{"formula": "LuGaO3", "sg": "P63cm", "xc": "r²SCAN", "net magnetic moment [μB/atom]": 0.00}
{"formula": "alpha-yttrium disilicate", "xc": "r²SCAN", "formation energy [eV/atom]": -3.50}
{"formula": "tetragonal ReAu3AlSi", "sg": "P4/nmm", "case": "(001) face, slab: large", "xc": "RPBE", "adsorption energy of CO by RPBE [eV]": -0.47}
{"formula": "hexagonal Na3Al2H9", "sg": "P63/m", "xc": "G₀W₀@r2SCAN", "computed band gap by G0W0 [eV]": 5.56}
{"formula": "triclinic Gd8Si4O19", "sg": "P1", "case": "neutral missing Si atom (VSi), Si-rich growth conditions", "xc": "r²SCAN", "formation energy [eV]": 4.16}
{"formula": "tetragonal Sr2YSe3", "sg": "I4/mmm", "xc": "r2SCAN+rVV10", "volume [Å³/atom]": 27.6}
{"formula": "InAl7N8", "sg": "Cm", "xc": "r²SCAN", "volume [Å³/atom]": 11.0}
{"formula": "HgAl2SiO6", "sg": "P21/c", "xc": "r²SCAN", "net magnetic moment [μB/atom]": 0.00}